| Compound | System | Method | Remark | Result |
|---|---|---|---|---|
| vacuum-separated Hf₀.₅Zr₀.₅O₂ (110) slab containing 8 cation layers and constructed from the monoclinic structure (space group P21/c) | alternating planes of hafnium and zirconium, subjected to a biaxial strain of -3%, pristine surfaces | one-shot HSE06 on r2SCAN+rVV10 orbitals and geometries | this method missed its lab check; the k-mesh can miss a band edge | ionization energy from the bulk VBM at the surface with the higher vacuum level 7.13 eV; E_vac − E_VBM(bulk) on the side with the lower vacuum level 7.06 eV |
| freestanding (110)-oriented HfO₂ thin film 4 cation layers thick, cut from the ferroelectric orthorhombic Pca2_1 phase | bare slab, polar direction along c | HSE06 on r2SCAN+rVV10 geometries | not checked against measurements; the k-mesh can miss a band edge | mean IE of the two faces 6.72 eV; electron affinity averaged over both surfaces 1.56 eV; calculated Eg (counting any surface states) 5.16 eV |
| vacuum-separated ZrO₂ (100) slab containing 6 cation layers and constructed from the monoclinic structure (space group P21/c) | 1 O per face in a 28 Å² surface unit cell, each replaced with 2 F | r2SCAN+rVV10 | the same calculation in HSE06 missed its lab check; the k-mesh can miss a band edge | ionization energy (IE) from the bulk VBM to the mean vacuum level of the two faces 8.96 eV |